[DFT (PBE)] InAlGa2O6 (space group R3): energy of mixing ΔE_mix (reference states: InAl3O6 and InGa3O6, both in space group R3) = 1.424 meV atom⁻¹
[HSE06 hybrid DFT] InAl2GaO6 (space group R3) (remark: doubtful: it includes the strain energy of another functional's geometry): energy of mixing ΔE_mix (reference states: InAl3O6 and InGa3O6, both in space group R3) = 11.68 meV atom⁻¹